Computed values

formula & symmetry & method & calculated smallest direct gap [eV] \\
\hline
cubic Ba$_{4}$Ga$_{6}$O$_{12}$S & I$\bar{4}$3m & mBJ & 4.669 \\